DFT results

ScTa6Nb2 (space group Immm) by DFT-LDA → density of states N(E) averaged over approximately E_F ± 0.4 eV 1.386 states/eV per atom
SnPb₂S₃ (100) (space group Imm2), 8.3 Å thick film by HSE06 hybrid DFT → ionization potential 4.93 eV
Cs₃H₂F (space group P3̄m1), neutral cesium self-interstitial (Csᵢ), 24-site supercell, all Δμ = 0 relative to the elemental phases by HSE06 hybrid DFT (remark: doubtful: it includes the strain energy of another functional's geometry) → formation energy 3.19 eV
AlAg₂Au₅ (100) (space group Pbam), 8.4 Å thick film by GGA-PBEsol → ⟨d_NN⟩ 2.656 Å, slab thickness d between the centres of the outermost atoms 7.463 Å, shortest nearest-neighbor distance 2.562 Å
Rh₃BaGe₂ (space group Imma), gallium substitutional on germanium (Ga_Ge), 1 out of 12 by MACE-MPA-0 (machine-learned potential) → substitution energy 0.08 eV
Sc2RhPd (space group P4/mmm) by GGA-PBEsol → density of states N(E) averaged over approximately E_F ± 0.2 eV 0.558 states/eV per atom, Fermi-surface average of v_F 5.284 10⁵ m/s, modulus of rigidity (Hill average) 44.89 GPa, Young's modulus (Voigt–Reuss–Hill average) 121.3 GPa, elastic stiffness constant C11 187.9 GPa, elastic stiffness constant C12 104.3 GPa
Ga₃InN₂As₂ (112̄0) (space group R3m), 5.4 Å thick film by HSE12s+SOC → electron affinity 4.30 eV
InRh₂Mg (space group P4/mmm), neutral magnesium-site vacancy (V_Mg), 32-site supercell, all Δμ = 0 relative to the elemental phases by GGA-PBEsol (remark: doubtful) → formation energy 3.60 eV